compound & space group & method & volume [Å³/atom] \\
\hline
PdNi₄Ag & F4̄3m, #216 & SevenNet-l3i5 (machine-learned potential) & 12.9 \\